Calculated properties

compound	space group	system	functional	remark	formation energy E$_f$ [eV]
orthorhombic In$_2$SnMoO$_8$	Cmmm, No. 65	neutral Sn on the In site, supercell size: 24 atoms, reference: pure elements	PBEsol	-	-0.67
orthorhombic Ti$_5$Ru$_6$Al	Immm, No. 71	neutral H in an interstitial position, supercell size: 24 atoms, reference: pure elements	PET-MAD-S 1.6 (machine-learned potential)	-	0.24
tetragonal AlHfNbO$_6$	P4$_2$nm, No. 102	neutral vacant Nb site, supercell size: 36 atoms, reference: pure elements	LDA	doubtful: it includes the strain energy of another functional's geometry	17.74
Ba3In2O5Se	P4/mmm	neutral Ba vacancy (12-fold site), 33-atom cell, from the pure elements	vdW-DF3-opt2	doubtful: it includes the strain energy of another functional's geometry	7.72
orthorhombic Ir$_5$In$_3$	Cmmm, No. 65	neutral vacant Ir site (site 2 of 3), In-rich limit, 32-atom supercell	optPBE-vdW	doubtful: it includes the strain energy of another functional's geometry	0.34
tetragonal MgZr$_2$Al	P4/mmm, No. 123	neutral Al on the Mg site, supercell size: 36 atoms, reference: pure elements	PBEsol	-	-0.65
orthorhombic RhCoNi$_4$Al$_6$	Pmm2, No. 25	neutral Co on the Al site (next to 6 Al, 2 Co, 4 Ni and 2 Rh), supercell size: 24 atoms, reference: pure elements	HSE06	doubtful: it includes the strain energy of another functional's geometry	1.19
tetragonal Nb$_4$Pd$_5$	I4/mmm, No. 139	neutral vacant Nb site, Nb-rich limit, 27-atom supercell	rev-vdW-DF2	doubtful: it includes the strain energy of another functional's geometry	2.20
cubic NbNiCuAl	F-43m, No. 216	neutral vacant Nb site, supercell size: 32 atoms, reference: pure elements	SevenNet-0 (machine-learned potential)	-	0.13
orthorhombic SnSiGe$_2$	Pmc2$_1$, No. 26	neutral vacant Ge site (site 1 of 2), supercell size: 32 atoms, reference: pure elements	SevenNet-0 (machine-learned potential)	-	1.33
hexagonal Sc$_3$FeGa$_3$Sn$_2$	P-62m, No. 189	neutral Ga on the Sc site, supercell size: 27 atoms, reference: pure elements	PET-OMat-S (machine-learned potential)	-	1.90
hexagonal CaCu$_2$Ga$_3$	P6/mmm, No. 191	neutral Ga on the Cu site, supercell size: 36 atoms, reference: pure elements	PBEsol	-	0.50
monoclinic TiHf$_2$NbC$_4$	P2/m, No. 10	neutral Hf on the Nb site, supercell size: 32 atoms, reference: pure elements	PBEsol	-	-0.47
Ca3HfPd4	P4/mmm	neutral C interstitial, 32-atom cell, from the pure elements	PBEsol	doubtful	0.35
monoclinic CsRbAg$_2$HfSe$_4$	P2, No. 3	neutral vacant Ag site (site 1 of 2), supercell size: 36 atoms, reference: pure elements	r2SCAN	-	1.32
TiCuAl6	Cmmm	neutral Ti vacancy, 32-atom cell, from the pure elements	PET-OMAD-S (machine-learned potential)	-	2.42
tetragonal GaAlN$_2$	P4/nmm, No. 129	neutral H in an interstitial position, supercell size: 32 atoms, reference: pure elements	HSE06	-	3.71
monoclinic Ga$_6$Al$_2$P$_3$As$_5$	Pm, No. 6	neutral P on the As site (site 2 of 5), supercell size: 32 atoms, reference: pure elements	PBEsol	-	-0.21
In5AlAs6	R3	neutral As vacancy (site 3 of 4), 48-atom cell, from the pure elements	SevenNet-l3i5 (machine-learned potential)	-	1.64
V2Mo2Al3	R-3m	neutral Mo-on-Al antisite (14-fold site), 28-atom cell, from the pure elements	PBEsol	-	0.44
orthorhombic HfZr$_3$Co$_4$	Pmmm, No. 47	neutral vacant Zr site (site 2 of 2), supercell size: 32 atoms, reference: pure elements	PET-OMat-S (machine-learned potential)	-	1.62
Rh2PtSn	P4/mmm	neutral Pt-on-Rh antisite, 32-atom cell, from the pure elements	PET-OMat-S (machine-learned potential)	-	-0.18
LiBaBi	P4/nmm	neutral Ba vacancy, 24-atom cell, from the pure elements	r2SCAN	doubtful	3.48
hexagonal ZrTa$_2$AlC$_2$	P6$_3$/mmc, No. 194	neutral vacant Zr site, supercell size: 48 atoms, reference: pure elements	HSE06	doubtful: it includes the strain energy of another functional's geometry	6.19
trigonal TaTi$_2$SnSe$_8$	P3m1, No. 156	neutral vacant Se site (site 2 of 8), supercell size: 36 atoms, reference: pure elements	rev-vdW-DF2	doubtful: it includes the strain energy of another functional's geometry	0.61
tetragonal Cu$_2$ZnGaTe$_4$	I-42m, No. 121	neutral vacant Cu site, supercell size: 32 atoms, reference: pure elements	r2SCAN+SOC	doubtful: it includes the strain energy of another functional's geometry	0.87
monoclinic Pd$_4$Cu$_3$Sn$_2$	C2/m, No. 12	neutral vacant Sn site, supercell size: 36 atoms, reference: pure elements	r2SCAN	doubtful	2.12
orthorhombic Zr$_3$GaO	Cmcm, No. 63	neutral Ga on the Zr site (15-fold site), supercell size: 30 atoms, reference: pure elements	PET-OMat-S (machine-learned potential)	-	1.13
monoclinic TiMo$_6$Al	C2/m, No. 12	neutral C in an interstitial position, supercell size: 24 atoms, reference: pure elements	TM	doubtful: it includes the strain energy of another functional's geometry	0.37
trigonal Hf$_2$ZrTiSe$_8$	P3m1, No. 156	neutral vacant Se site (site 4 of 8), supercell size: 36 atoms, reference: pure elements	BEEF-vdW	doubtful: it includes the strain energy of another functional's geometry	3.39
rhombohedral SnGeBi$_2$Te$_5$	R3m, No. 160	neutral vacant Bi site (site 2 of 2), supercell size: 36 atoms, reference: pure elements	rev-vdW-DF2	doubtful: it includes the strain energy of another functional's geometry	1.58
hexagonal LaZnSi	P6$_3$/mmc, No. 194	neutral vacant La site, supercell size: 24 atoms, reference: pure elements	PBEsol	-	4.18